Within r2SCAN, Mg2TiO4 (P4122) (at 300 K) is found to have a cubic-to-harmonic force ratio in percent at classical thermal displacements of 15, a 100 × τ_4ph⁻¹/τ_total⁻¹ for heat-carrying modes of 3 and a wave-like tunneling share of κ_L in percent of 6.

The inner-shell 2p3/2 electrons of Sc atoms in ScGa3N4 (scandium gallium nitride) (Cm, monoclinic) was studied in HSE06, where its core-level binding energy referenced to the VBM equals 396.95 eV.

NdCu3Fe4O12 (Im-3) was studied in r²SCAN+U, where its specific heat c_v at 298 K equals 0.508 J g⁻¹ K⁻¹.

Within r²SCAN+rVV10, Ba4In2Te2S5 (P4/mbm, tetragonal) is found to have a Ba root mean square displacement (1D RMSD) at 0 K of 0.041 Å, an In root mean square displacement (1D RMSD) at 0 K of 0.040 Å, a Te root mean square displacement (1D RMSD) at 0 K of 0.042 Å and a S root mean square displacement (1D RMSD) at 0 K of 0.057 Å.